Computed values

Task: estimate the r2SCAN meta-GGA result for monoclinic Al3 Ce2 Ni2 Si5 in Cm, monoclinic.
Answer: mass density 5.227 g/cm3, avg. NN distance rNN 2.493 Å, unit-cell edge length a 15.88 Å, unit-cell edge length b 3.900 Å, cell length c 6.349 Å and interaxial angle β in the conventional cell 90.58 degrees